First-principles data

Crystal & Space group & Case & Functional & Remark & Result \\
\hline
β-Si3N4(0001) slab terminated by 6.0 OH and 6.0 NH per square nanometer of surface & - & surface O atom (bonded to Si, and to Hf of the adsorbate; accepting an H bond from N; level with the adsorbate-free surface's top heavy atom) beside intact adsorbed HfCl4, adsorption density 0.67 nm⁻² & HSE06 ΔSCF on r2SCAN+rVV10 geometries & its lab check passed, but had no case like this; the surface is metastable, as it has a lower form; a bond of the surface opens & O 1s XPS binding energy referred to the vacuum level of the surface before adsorption and calibrated to a single measured peak 536.98 eV \\
amorphous SiO2 with 4.1 OH per nm², carrying the product of O-H* + RuCp2 → O-Ru(C5H5)* + CpH & - & reaction Ru(C5H5)* + H2 → RuH(C5H5)* + H* (with that H on an atom that held the fragment), 1.45 nm² cell & optB88-vdW//r2SCAN+rVV10 & not checked against measurements; one patch of a glass that a learned potential made; the precursor's own reaction is doubtful; the slab has a lower form & activation energy Ea referenced to the adsorbed state 0.91 eV; energy of the transition state with respect to the separated reactants 0.59 eV; ΔE_rxn (separated reactants → adsorbed products) 0.51 eV \\
Ni2Si (dinickel silicide) & Pnma, orthorhombic & F interstitial defect & r²SCAN & - & point-defect relaxation volume from a 192-site supercell calculation 14.2 Å3; minimum interatomic distance between the defect atom and Si 1.72 angstrom; Bader charge of the F defect atom -0.94 e \\
organosilicate glass (SiCOH) with CH2 as a quarter of its bridges (modelled as Si32C16O48H32) & - & one CH4 molecule & r2SCAN+rVV10 & not checked against measurements; the glass is a bond-switching model & binding energy at the deepest site in the host (free gas as zero, negative if bound, median across 5 cells) -0.31 eV; median of the minimum-energy-site solution energies of 5 cells (ZPVE included, free gas as reference, negative means bound) -0.27 eV \\
amorphous InGaZnO_x (In/Ga/Zn molar ratio 3/1/1) & - & 11 non-hydroxyl O atoms (those within 4 Å of the defect) at interstitial H (charge -1; as a hydroxyl; nearest metals Ga at 2.5 Å, In at 2.7 Å, In at 3.0 Å, In at 3.0 Å and In at 3.3 Å) & r²SCAN & not checked against measurements; a learned potential made the glass; it may ionize in a larger cell; metals trap two of the electrons, and in HSE06 such forms are almost never as stable as charge +1; includes a lasting rearrangement of the glass; without the cell's charged background, about 0.2 eV higher per unit of positive charge & average O 1s XPS binding-energy shift (initial-state approximation, referenced to the same atoms without the defect) -0.18 eV \\
reaction Ru(cyclo[CCHCHCHCH])(Cp)* → Ru(Cp)* + cyclo[CCHCHCHCH]* on Ru/Si-terminated CsCl-type RuSi(110) & - & - & optB88-vdW//rev-vdW-DF2 & this method puts whole depositions too far uphill & ΔrE for separately adsorbed species 0.37 eV \\
bond-breaking step HCOOH* → HCOO* + H* on bromine-precovered molybdenum (110), 5.3 Br nm⁻² & - & surface cell area 1.12 nm² & rev-vdW-DF2 & this method missed its lab check on clean surfaces' barriers; the layer rearranges into a higher form than its reference, and a lower one may exist & activation energy (Ea) relative to the adsorbed reactant state 0.47 eV; reverse barrier referenced to the products adsorbed separately 1.55 eV; transition-state energy relative to that on the clean surface, both referenced to the gas phase 0.52 eV \\
SiHMe(OEt)2 adsorbed on bare Cu(111) & - & molecular adsorption, coverage 0.67 nm⁻² & r2SCAN+rVV10 & - & shortest adsorbate–surface O–Cu distance 2.20 angstrom; shortest adsorbate–surface H–Cu distance 1.76 angstrom; largest adsorption-induced change in Si-H bond length 0.040 angstrom; largest adsorption-induced change in C-O bond length 0.027 angstrom; largest adsorption-induced change in Si-O bond length 0.021 angstrom \\
a-In2O3 & - & In atom (bonded to 6 O; 3.95 Å from the defect) at an O vacancy (charge 0; the missing O was bonded to 3 In; nearest metals In at 1.9 Å, In at 2.4 Å, In at 3.1 Å, In at 3.7 Å and In at 3.8 Å) & r²SCAN & not checked against measurements; a learned potential made the glass; the structure isn't a minimum in HSE06; it may ionize in a larger cell; includes a lasting rearrangement of the glass; with the core hole its sign may differ & In 1s binding energy shift in the initial-state approximation, relative to the In mean in the pristine film 0.05 eV; initial-state In 1s core-level binding energy shift relative to the same atom in the defect-free structure -0.03 eV \\
amorphous SiO2 with one OH group per six Si atoms (Si36O75H6 model) & - & reaction Si-O + H2O → Si-OH + H-O of one molecule with one Si-O bond, at one typical 1.61 Å bond of the attacked SiO4 unit, leaving O shared by 2 Si with a bond angle of 171°, molecule adjacent prior to reaction & r2SCAN+rVV10 & the glass is a bond-switching model & Bader charge on Si at the site of attack 3.28 e; Bader charge q(O) of the leaving atom -1.64 e; atoms-in-molecules (AIM) net charge of the molecule's oxygen -1.26 e; partial charge (Bader) on the transferred H 0.63 e \\
silicon-I & - & substitutional Zr dopant, atoms exchanged with reservoirs of the pure elements & HSE & not converged with the cell's size; a hybrid suits this metal reservoir poorly; not checked against measurements & charge-state +1 formation energy (EF at the VB maximum) 1.98 eV \\
polar orthorhombic (Pca21) ZrO2 with Sr on 6.25% of the cation sites and compensating vacancies on 3.12% of the O sites, with the dopants filling adjacent cation planes in turn, normal to the polar phase's b axis & - & stress-free, Zr30Sr2O62 cell, single domain, axis 1 the long one and 3 along the polarization as counted from fluorite & HSE & not checked against measurements & elastic stiffness C11 289 GPa; elastic stiffness C22 348 GPa; elastic stiffness C33 363 GPa; elastic stiffness C23 116 GPa; elastic stiffness C13 85 GPa; elastic stiffness C12 114 GPa \\
m-HfO2(-111), clean before modification, with 3.1 O nm⁻² converted to 2 Br each & - & removal of one surface atom as HfBr4(g), 1.31 nm² surface cell & HSE06//r2SCAN+rVV10 & not checked against measurements; an upper bound & removal energy at the easiest site found, with any ligands taken from the surface 4.22 eV \\
Pd2Si (palladium silicide) & P-62m, hexagonal & - & r2SCAN + Boltzmann transport & this method missed its lab check; the phonons aren't converged & phonon-limited electrical resistivity along a at 295 K 24.6 μΩ·cm; ρc(295 K), phonon-limited 18.2 μΩ·cm; average electrical resistivity over crystal directions at 295 K, phonon scattering only 22.0 μΩ·cm \\
Sr2Pd2Al & Fdd2, orthorhombic & structure optimized with r2SCAN, axes chosen so that b > a > c & LAK & - & Fermi velocity averaged over the Fermi surface 3.61 ×10⁵ m/s \\
clean Cu(111) compared with amorphous SiO2 with an OH density of 4.1 nm⁻² & - & initial uptake of (cyclopentadienyl)tris(dimethylamido)hafnium after the inhibitor 3-hexyne (100 Pa; a layer with a one-molecule gap in each cell wherever it stays), precursor partial pressure 10 Pa & transition-state theory on rev-vdW-DF2//r2SCAN+rVV10 (no better than guessing on published processes) & this method missed its lab check on sticking probabilities; first steps on ideal surfaces, not a film's selectivity; one patch of a glass that a learned potential made; the slab has a lower form; this approach missed its lab check on selectivity; uptake on Cu(111) is rough & log10[uptake rate on Cu(111) / uptake rate on SiO2] at 150 °C -1.6; log10[uptake rate on Cu(111) / uptake rate on SiO2] at 250 °C -8.5; log10[uptake rate on Cu(111) / uptake rate on SiO2] at 350 °C -3.1 \\
ligand-exchange equilibrium [B(OH)3] + C2H4O2 ⇌ [B(C2H3O2)(OH)2] + H2O in water & - & ligand, in any protonation state: acetate & r2SCAN-D4/SMD//B3LYP-D4 with no outer waters & not checked against measurements, and ωB97M-V/SMD's mean absolute error on binding constants is 8.1 log units & decadic logarithm of Keq at 25 °C -5.2 \\
aqueous conversion of [Fe(C6H5O7)(H2O)3] (octahedral, sextet, ligand bound by 1 alcohol O and 2 carboxyl O, protonated at carboxyl O) to [Fe(C6H6O7)(OH)(H2O)2] (octahedral, sextet, ligand bound by 1 alcohol OH and 2 carboxyl O, protonated at carboxyl O and coordinated alcohol O) & - & balanced by liquid water; ligand, in any protonation state: citrate & ωB97M-V/SMD//B3LYP-D4 with 12 explicit outer waters and a learned potential's vibrations & not checked against measurements; unsure by about 10 kJ/mol & standard Gibbs energy change at 25 °C 13.0 kJ mol⁻¹ \\
gaseous MnI3⁻ & - & sextet, anion of: manganese triiodide & ωB97X-D3(BJ) & - & net atomic charge of manganese in the Hirshfeld scheme 0.20 e; Hirshfeld net atomic charge on each iodine -0.40 e; Hirshfeld spin on Mn 4.64; Hirshfeld atomic spin population of each I 0.12 \\
EtCp adsorbed on Al-terminated RuAl(100) & - & - & optB88-vdW//rev-vdW-DF2 & the same calculation in rev-vdW-DF2 missed its lab check & formation energy relative to CH4(g) and H2(g) 5.66 eV \\
a-In-Zn-O (cation ratio In:Zn = 1:2) & - & H atom (neighbours In at 1.79 Å (which has 4 O), In at 2.16 Å (5 O), In at 2.44 Å (3 O); nearest O at 2.60 and 2.72 Å) at an O vacancy holding one H (charge -1; as H on metal; the missing O was bonded to 4 In; nearest metals In at 1.9 Å, In at 2.2 Å, In at 2.3 Å, In at 2.7 Å and Zn at 2.9 Å) & HSE06 on r2SCAN geometries & such values missed their lab check, which had only other elements; a learned potential made the glass; it may ionize in a larger cell; metals trap two of the electrons, and in HSE06 such forms are almost never as stable as charge +1 & C_Q (e²qQ/h) of ²H 0.061 MHz; asymmetry parameter η of the electric field gradient tensor 0.19 \\
Al6Re & Cmcm, orthorhombic & native Al interstitial & r2SCAN + transition-state theory with r2SCAN vibrations & this method missed its lab check on diffusion in compounds & log10 Dd ∥ a (defect diffusivity in cm²/s, T = 300 °C) -8.1 \\
SiBr2I(ads) → SiBrI(ads) + Br(ads) on hexagonal MoSi2(10-11) (Si termination) & - & - & optB88-vdW//rev-vdW-DF2 & not checked against measurements; the surface itself rearranges & ΔrE for separately adsorbed species -0.79 eV \\
gas-phase ligand exchange between WO2Cl2 and Zn(C2H5)2 to form WO2(C2H5)Cl and Zn(C2H5)Cl & - & - & transition-state theory with Eckart tunneling on ωB97M-V//ωB97X-D3(BJ) & not checked against measurements; overstated, as the saddle lies below the reactants & log10 of the ratio of reaction rate to collision rate at 100 °C in the high-pressure limit -6.3; log10 of the ratio of reaction rate to collision rate at 200 °C in the high-pressure limit -6.3; log10 of the ratio of reaction rate to collision rate at 300 °C in the high-pressure limit -6.4; log10 of the ratio of reaction rate to collision rate at 400 °C in the high-pressure limit -6.4 \\
third transition state (TS3) on the pathway in which HF2⁻ attacks GeCl3-OGeH3 (a cluster representing GeO2) in water and cleaves its Ge–O bond & - & 3 further explicit waters, etchant at 1 mol/L, associative path; at this point: 2 H transfers & B3LYP-D4/C-PCM & - & Ge–O(leaving group) distance 1.891 angstrom; absolute value of the imaginary frequency 603 1/cm \\
P-doped 2H-WSe2 (P63/mmc) with 1.56% of Se sites substituted (5.0×10²⁰ cm⁻³) & - & bulk layered material, ordered neutral dopants, lattice constants fixed at pristine r2SCAN+rVV10 values, SOC neglected & TASK on r2SCAN+rVV10 geometries & not checked against measurements & VBM shift upon doping, with host-core alignment 0.094 eV; spectral weight retained by the valence band edge 92 %; P character at the top of the valence band 3.7 %; dopant-induced CB edge shift (host-core reference) 0.023 eV; unfolded weight at the conduction band edge Ec 98 %; P contribution to the conduction band minimum 0.2 % \\
gaseous tris(tert-butyl)gallium (Ga(tBu)3) & - & C atom (bonded to 3 C and Ga; one of 3 alike), isolated molecule & PBEsol ΔSCF on r2SCAN+rVV10 geometries & its lab check passed, but lacked some of these elements & EB(C 1s) (E_vac = 0, calibrated to one experimental line) 289.70 eV; C 1s XPS peak shift in binding energy, referenced to C with 4 bonded H neighbours in CH4 vapour -1.14 eV \\
an isolated pair of neutral Cl and Ag atoms & - & lowest electronic state found, head-on collision, by centre-of-mass energy & scalar-relativistic PBE0 & not checked against measurements & r_min at 1000 eV 0.566 angstrom; r_min at 3000 eV 0.386 angstrom \\
Mo(NH3)Br3(ads) on β-Mo2N(001) (Mo/N-term.) & - & - & RPBE//rev-vdW-DF2 & the same calculation in rev-vdW-DF2 missed its lab check; some starts fell apart, so it may be short-lived & formation energy (reference phases: Mo(s), HBr(g), NH3(g), H2(g)) -3.71 eV \\
bare, unpassivated (-111) surface of the monoclinic polymorph of ZrO2 & - & C atom (in C3H9Si; bonded to 3 H and Si; one of 3 alike) of reacted SiMe3(NHSiMe3) (split into C3H9Si (on O) and C3H10NSi (on Zr)), adsorption density 0.75 nm⁻² & PBEsol ΔSCF on r2SCAN+rVV10 geometries & not checked against measurements; other products may be lower & core-level C 1s binding-energy shift (relative to C bonded to 3 H and Si in gaseous SiMe3(NHSiMe3)) -0.30 eV \\
TaCl5 adsorbed on Si-terminated TaSi2(10-12) & - & - & r2SCAN+rVV10//rev-vdW-DF2 & the same calculation in rev-vdW-DF2 missed its lab check on binding energies & harmonic Gibbs free energy of adsorption at 10 Pa and 200 °C -0.39 eV; harmonic Gibbs free energy of adsorption at 10 Pa and 300 °C -0.10 eV; harmonic Gibbs free energy of adsorption at 10 Pa and 400 °C 0.19 eV \\
HfSi2 (hafnium disilicide) & Cmcm, orthorhombic & Si-rich by 0.2 at.% & PBEsol + transition-state theory with r2SCAN vibrations & the same calculation in r2SCAN missed its lab check on diffusion in compounds; a lower path may exist & activation energy for net-transport (non-tracer) diffusion of whole formula units along the c axis at 300 °C 3.67 eV; log10[Df.u. (cm² s⁻¹)] for net mass transport, not tracer diffusion, at 100 °C, ∥ c -50.9; log10[Df.u. (cm² s⁻¹)] for net mass transport, not tracer diffusion, at 300 °C, ∥ c -33.6; log10[Df.u. (cm² s⁻¹)] for net mass transport, not tracer diffusion, at 400 °C, ∥ c -28.8 \\